Simulation summary

Q: What does transition-state theory on HSE06-D3(BJ)//r2SCAN+rVV10 give for the reaction O-H* + HfI4 → O-HfI3* + HI at a full inhibitor layer of bis(dimethylamino)dimethylsilane (bound by SiMe2(NMe2)2 + H* → SiC4H12N* + C2H7N; 1.7 per nm²), less one molecule per cell, on amorphous HfO2 with 6.7×10¹⁴ OH/cm² (A = 1.19 nm², P = 10 Pa) (remark: not checked against measurements; from a constrained structure, not a true saddle; one patch of a glass that a learned potential made; other bonds change too; the top may be a constrained point on the way into the layer; with estimated vibrations)?
A: The log10(r_net / s⁻¹) per site at 150 °C, competing reactions neglected is 4.0, the log10(r_net / s⁻¹) per site at 250 °C, competing reactions neglected is 3.9 and the log10(r_net / s⁻¹) per site at 350 °C, competing reactions neglected is 3.9.

Q: What does ωB97X-D3(BJ) give for gaseous ZrMeF⁺ (doublet, cation of: fluoro(methyl)zirconium)?
A: The zero-point vibrational energy is 0.964 eV, the lowest vibrational frequency in the harmonic approximation is 81 cm-1 and the highest harmonic frequency is 3118 cm-1.

Q: What does PBEsol on r2SCAN+rVV10 geometries give for a freestanding (001)-oriented antipolar Pbca ZrO2 thin film with a thickness of 6 cation layers (Miller indices referred to a 10.1 × 5.3 × 5.1 Å cell, under -1.5% biaxial strain, clean surfaces) (remark: not checked against measurements)?
A: The surface energy γ (mean of both faces, relative to the equally strained crystal) is 1.70 J/m2, the energy with respect to strain-free monoclinic bulk (P21/c) is 510.2 meV per cation, the excess energy of the equally strained parent bulk over the zero-strain bulk monoclinic polymorph (P21/c) is 56.1 meV per cation and the absolute value of the vacuum-level discontinuity across the film is 0.00 eV.

Task: estimate the r2SCAN + SOC result for Heusler AlHfNi2 (Fm-3m) (r2SCAN-optimized geometry).
Answer: ρ₀λ product (constant mean free path approximation) 9.87 ×10⁻¹⁶ Ω m²

Q: What does rev-vdW-DF2 give for Bi on Ga's site in free-standing monolayer GaSe (remark: its spin or shape changed in this method; such values missed their lab check)?
A: The charge-state transition level (0/-) referenced to the VBM is 2.13 eV, the charge-state transition level (0/-) under the CBM is -0.27 eV, the ε(0/-1) − E_vac is -3.89 eV, the charge-state transition level (-/2-) referenced to the VBM is 2.72 eV, the charge-state transition level (-/2-) under the CBM is -0.85 eV and the ε(-1/-2) − E_vac is -3.30 eV.

Task: estimate the ωB97M-V//ωB97X-D3(BJ) result for the gas-phase dissociation ZrCl2(NMe2)⁻ → ZrCl2⁻ + NMe2 (remark: not checked against measurements).
Answer: dissociation energy at 0 K 3.36 eV

Q: What does DFT (r2SCAN) give for Mo diffusing interstitially in hafnium mononitride (Fm-3m)?
A: The Bader atomic charge of molybdenum in the transition-state configuration is -0.01 e, the local magnetic moment on Mo in the transition state is 0.0 Bohr magnetons, the V_rel (saddle point) is 27.8 Å³, the nearest molybdenum-nitrogen distance at the transition state is 2.07 angstrom and the nearest molybdenum-hafnium distance at the transition state is 2.26 angstrom.

Task: estimate the RPBE//rev-vdW-DF2 result for MoOBr4* → MoOBr3* + Br* on Mo(111) (remark: no saddle, as the path falls straight to the products; a reactant or product has no intact minimum; further bonds break past the saddle).
Answer: maximum energy along the proposed reaction path, relative to the gas-phase reactant -5.38 eV

Q: What does BEEF-vdW on rescaled rev-vdW-DF2 geometries give for a layer of atomic H on the Al-terminated Al3Ta(110) surface (H coverage of 10.0 atoms/nm²) (remark: the same calculation in rev-vdW-DF2 missed its lab check on pure metals)?
A: The mean adsorption energy per H atom (H taken from gaseous ½ H2, negative if exothermic) is -0.02 eV.

Task: estimate the optB88-vdW//rev-vdW-DF2 result for the reaction Ru(PhEt)* → Ru(cyclo[C(CH2CH2)CHCHCHCHCH])* + H* on Ru(10-15) (PhEt: ethylbenzene) (remark: the same calculation in rev-vdW-DF2 missed its lab check).
Answer: activation energy from the adsorbed reactant 0.44 eV

Task: estimate the rev-vdW-DF2 result for the reaction Ir(cod)(Cp)* → Ir(Cp)* + cod* on Ir(111) (cod: 1,5-cyclooctadiene) (remark: this method missed its lab check; DFT didn't follow the whole path).
Answer: activation energy from the adsorbed reactant 1.73 eV and E_TS − E(gas-phase reactant) 0.51 eV

Q: What does PBEsol + defect scattering theory give for Cu incorporated on the Si sublattice in zirconium disilicide (Cmcm) (4c silicon site, first neighbor another silicon atom 2.39 Å away) (remark: not checked against measurements; may not be converged with the cell's size)?
A: The Δρ_0,avg/c in the dilute limit is 17.3 μΩ cm per at.%.

Task: estimate the ωB97M-V//PBE0-D3(BJ) result for the gas-phase reaction AlMe2(StBu) → AlMe2(SH) + Me2C=CH2 (remark: not checked against measurements).
Answer: reaction enthalpy at 298 K 62.9 kJ mol⁻¹, reaction Gibbs energy, Δ_rG, at T = 298 K and p = 1 bar 8 kJ mol⁻¹, reaction Gibbs energy, Δ_rG, at T = 500 K and p = 1 bar -31 kJ mol⁻¹ and reaction Gibbs energy, Δ_rG, at T = 700 K and p = 1 bar -69 kJ mol⁻¹

Q: What does DFT (r2SCAN) give for polar orthorhombic (Pca21) HfO2 with Sc on 6.25% of the cation sites and Nb on 6.25% of the cation sites (stress-free, one quasi-random Hf28Sc2Nb2O64 cell, uniform polarization reversal with the polar and spacer layers swapping roles) (remark: not checked against measurements)?
A: The E_reversed − E_initial (dopants fixed in place) is 1.3 meV per formula unit and the P_sp (half the switching charge along c) is 52.4 μC cm⁻².

Q: What does PBEsol on r2SCAN+rVV10 geometries give for rutile TiO2 with 1 N for O and 1 interstitial H in 8 formula units (lowest arrangement found, stress-free, space group Cm, the ideal rutile cell's axes a ≤ b) (remark: not checked against measurements)?
A: The average Born effective charge of N along the a axis is -3.02 e, the average Born dynamical charge of N along b is -3.11 e, the average c-axis Born charge of nitrogen is -3.54 e, the average Born effective charge of H along the a axis is 0.62 e, the average Born dynamical charge of H along b is 0.34 e and the average c-axis Born charge of hydrogen is 0.31 e.

Task: estimate the hybrid DFT (HSE06) result for Sr incorporated on the Hf sublattice in HZO (Pc) (ordered phase of the alloy, minimum-energy defect configuration at each q) (remark: not checked against measurements).
Answer: min eig(P_ij), elastic dipole tensor, q = -2, E_F − E_VBM = 0 (positive for expansion) 13.9 eV, elastic dipole tensor, middle principal component, q = -2, E_F at VBM, positive if the defect expands the lattice 21.0 eV and maximum eigenvalue of the elastic dipole tensor P_ij for q = -2 and E_F = E_VBM (positive = expansive) 26.7 eV

Task: estimate the B2GP-PLYP-D3(BJ)//ωB97X-D3(BJ) result for WF3Cl⁻ formation by electron attachment to gas-phase WF3Cl2 with loss of a neutral chlorine atom (remark: not checked against measurements).
Answer: 0 K thermochemical threshold energy 1.10 eV

Task: estimate the DFT (r2SCAN) result for Sb-doped InGaZnO4 (R3m, 6.25% of Zn sites, 7.7×10²⁰ cm⁻³) (ordered uncharged dopants of point symmetry m, crystal with separate gallium and zinc layers, r2SCAN-optimized lattice of the undoped material, spin-orbit effects ignored) (remark: not checked against measurements).
Answer: rms electron–impurity matrix element times supercell volume at momentum transfer 0.60 Å⁻¹, 1.09 eV from the band edge 160 eV Å³

Q: What does r2SCAN+rVV10 give for (3-aminopropyl)triethoxysilane adsorbed on TiN(111), with a full layer of O in the places of the next N, and H on one O in three (molecular adsorption, coverage 0.62 nm⁻²) (remark: an idealized termination; at best metastable, as a reacted form is lower in r2SCAN+rVV10)?
A: The shortest O-H···N hydrogen bond length, from surface H to acceptor N is 1.42 angstrom, the largest Δr(Si–O) upon adsorption is 0.021 angstrom, the largest Δr(C–O) upon adsorption is 0.019 angstrom and the largest Δr(Si–C) upon adsorption is -0.012 angstrom.

Q: What does r2SCAN+rVV10//rev-vdW-DF2 give for Cl loss from SiCl3I* to give SiCl2I* and Cl* on Si-terminated C49-TiSi2(021) (a axis shortest, b axis longest) (remark: the same calculation in rev-vdW-DF2 missed its lab check)?
A: The activation energy from the adsorbed reactant is 0.68 eV and the E_TS − E(gas-phase reactant) is 0.24 eV.

Q: What does r2SCAN with semicore states give for an O atom (bonded to 3 In and 1 Zn at 2.02 to 2.22 Å) in low-density amorphous InGaZnO4 (5.24 g/cm³) (pristine, quenched model 2) (remark: such values missed their lab check; a learned potential made the glass)?
A: The ¹⁷O quadrupolar coupling constant C_Q is 1.81 MHz.

Q: What does DFT (r2SCAN) give for an additional Na atom dissolved in a-SiC:H (42% H) (total cell charge +1, mean over cells of the lowest-energy site) (remark: the glass is a bond-switching model)?
A: The N↑ − N↓ is 0 Bohr magnetons.

Q: What does HSE06-D3(BJ) on r2SCAN+rVV10 geometries give for a parallel bilayer of boron phosphide on WS2 midway between AbA Bc and AbA Ca stacking (stacking written from the bottom layer up, anion sites capitalized, lattice mismatch fully accommodated by strain) (remark: not checked against measurements; sensitive to the layer spacing, which this method didn't relax)?
A: The energy relative to AbA Bc stacking is 35.61 meV per unit cell.

Q: What does ωB97M-V//ωB97X-D3(BJ) give for the gas-phase dissociative ionization e⁻ + Zr(MeCp)Me(OMe) → ZrMe(OMe)⁺ + MeCp + 2 e⁻ (remark: not checked against measurements)?
A: The 0 K thermochemical threshold energy is 10.51 eV.

Q: What does r2SCAN+rVV10 give for the etch step (*N)3SiF + HF(g) → (*N)2SiF2 + *NH (HF breaking the Si-N back bond) on F/NH-terminated a-Si3N4 (4.3 F/nm², 4.3 NH/nm²) (at the silicon atom that originally has one 1.58 Å Si-F bond and 1.73, 1.77 and 1.80 Å Si-N bonds, losing the 1.80 Å bond, 1.16 nm² per cell) (remark: its edge-sharing tetrahedra may be unusually reactive; one patch of a glass that a learned potential made; one site of one small amorphous model; the surface is metastable, as it has a lower form)?
A: The μ_⊥(products adsorbed) − μ_⊥(initial surface) per cell, positive toward the vacuum is -0.03 e Å.

Task: estimate the PW6B95-D3(BJ)//ωB97X-D3(BJ) result for the gas-phase reaction SiCl(CH3)3 + cyclo[CH2SiH2CH2SiH2] → Si(CH3)3(CH2SiH2CH2SiH2Cl) (second reactant: a molecular model of a carbosilane ring of two Si; surface modeled: a low-k organosilicate) (remark: not checked against measurements).
Answer: enthalpy of reaction at 298 K -72.0 kJ mol⁻¹

Q: What does DFT (r2SCAN) give for Sc incorporated on the Ru sublattice in CsCl-type ruthenium aluminide (remark: not checked against measurements)?
A: The Ω_rel is 8.9 Å³, the strain derivative of the formation energy under tensile biaxial strain in the (001) plane is -132 meV/% and the dE_f/dε (uniaxial stress ∥ [100], tensile ε > 0) is -45 meV/%.

Q: What does optB88-vdW//r2SCAN+rVV10 give for MoO2Cl2 adsorbed on a full inhibitor layer of butylphosphonic acid (bound by BuPO3H2 + OH* → PC4H10O3* + H2O; 4.7 per nm²), less one molecule per cell, on amorphous Ta2O5 with 4.7×10¹⁴ OH/cm² (1.27 nm² supercell) (remark: not checked against measurements; one patch of a glass that a learned potential made; the reference layer relaxed to a lower form; the slab has a lower form)?
A: The molecular adsorption energy (negative if bound) is -1.25 eV.

Task: estimate the HSE06-D3//r2SCAN+rVV10 result for AlBr3 on α-cristobalite SiO2(101) with 4.9 single silanols per nm² (molecular adsorption, coverage 0.61 nm⁻²) (remark: the same calculation in r2SCAN+rVV10 missed its lab check; counts from the monomer, though the vapour can be largely dimers).
Answer: E_ads (negative for stable adsorption) -1.79 eV

Q: What does hybrid DFT (HSE06) give for a trivalent silicon center (nearest neighbors: two Si, one O) near the interface in HfO2/Si(001) with an interfacial layer of nitrided SiO2 (0.4 Å into the Si from interface 1, the upper (001) face of Si against SiO2, total charge 0, reaction: Si• + H2 → Si-H + H) (remark: one path at one site in one model; the released atom ends up bonded, not free; this method missed its lab check)?
A: The energy of the reaction-path starting point relative to the neutral dangling bond and H2 at infinite separation is 0.10 eV, the energy at the top of the minimum-energy path relative to the unreacted neutral dangling bond and isolated H2 is 0.97 eV and the reaction energy at infinite separation of reactants and products is 0.90 eV.

Task: estimate the CCSD(T)//ωB97X-D3(BJ) result for the gas-phase dissociation SiHMe(OEt) → SiMe(OEt) + H (remark: not checked against measurements).
Answer: bond dissociation energy (BDE) at 0 K 2.24 eV

Task: estimate the DFT (r2SCAN) result for F on As's site in zinc-blende GaAs (F-43m) (charge 0).
Answer: average partial charge from Bader analysis of 2 gallium atoms 2.2 Å away from the defect center 0.86 e, average partial charge from Bader analysis of 2 gallium atoms 2.5 Å away from the defect center 0.50 e, average partial charge from Bader analysis of 4 arsenic atoms 3.7 Å away from the defect center -0.66 e, average partial charge from Bader analysis of 2 arsenic atoms 3.8 Å away from the defect center -0.64 e, average partial charge from Bader analysis of 2 arsenic atoms 3.9 Å away from the defect center -0.67 e and average partial charge from Bader analysis of 2 gallium atoms 4.2 Å away from the defect center 0.67 e